Computed values

| Compound | Symmetry | Method | Average distance from the Lu site to its 7 nearest neighbors [Å] |
|---|---|---|---|
| monoclinic Lu2C3N6 | C2/m | r2SCAN meta-GGA | 2.380 |